DFT results

α-cristobalite SiO2(101) with 4.9 single silanols per nm², reaction Hf-O-H* + SiH(NMe2)3 → Hf-O-SiH(NMe2)2* + HNMe2 (next cycle's ligand exchange; following O-H* + HfCl4 → O-HfCl3* + HCl and then O-HfCl3* + H2O → O-HfCl2(OH)* + HCl and then O-HfCl2(OH)* + H2O → O-HfCl(OH)2* + HCl and then O-HfCl(OH)2* + H2O → O-Hf(OH)3* + HCl; the grafted Hf is bonded to one O and one OH of the surface), 1.63 nm² cell by r2SCAN+rVV10 → interatomic distance of the newly created Si-O bond in the reaction product 1.62 Å, interatomic distance of the newly created H-O bond in the reaction product 0.98 Å
silicon (111) with a full monolayer of CH3, one on each top-layer atom, etch step (*Si)3Si(CH3) + H2O(g) + H2O(g) → (*Si)3Si(OH) + CH4(g) + H2O(g) (H2O replacing CH3, with a second H2O as the proton's relay), 1.15 nm² cell by r2SCAN+rVV10 → interatomic distance between the newly bonded Si and O atoms in the product 1.69 Å